{"compound": "InAuSc", "space_group": "No. 194", "system": "(10-10) surface plane, d_slab = 12.4 Å", "method": "r²SCAN+D3(BJ)-ATM", "density of states within about 0.2 eV of the Fermi level [states/eV per atom]": 0.586}
{"compound": "ZrAg2In", "space_group": "Fm-3m", "system": "(110) surface, 4.7 Å film", "method": "DFT-r2SCAN", "density of states within about 0.2 eV of the Fermi level [states/eV per atom]": 0.777}
{"compound": "Au3Ni", "space_group": "No. 123", "method": "PBEsol+SOC", "density of states within about 0.2 eV of the Fermi level [states/eV per atom]": 0.551}
{"compound": "TaTi2", "space_group": "No. 191", "system": "(10-11) surface plane, d_slab = 11.3 Å", "method": "DFT-HSE06", "remark": "doubtful: the cells may differ in a second way, such as a distortion that only some of them made, so their differences needn't come from the stated change", "density of states within about 0.2 eV of the Fermi level [states/eV per atom]": 1.109}